Simulation summary

O₁₀ScTaTi₂Zn₂ (space group Pbcm, No. 57) was studied in r2SCAN meta-GGA, where its average volume per atom equals 12.1 Å³/atom.